First-principles data

Mg₂BaS₃ (Cmcm, #63) by derived from r²SCAN and from the RPA on formation and cohesion (on r²SCAN's orbitals) => volumetric heat of formation (RPA, exothermic positive) 10.79 kJ/cm³
Ti6Si2B (P-62m) by derived from r²SCAN and from the RPA on formation and cohesion (on r²SCAN's orbitals) => volumetric heat of formation (RPA, exothermic positive) 7.11 kJ/cm³